At the DFT (r2SCAN) level, Zn_Ga (5-fold site) in SrPtCuGa2 (P4/nmm, No. 129) (12.5% Zn) shows an electronic density of states near the Fermi level (within about 0.4 eV) of 0.445 states/eV per atom.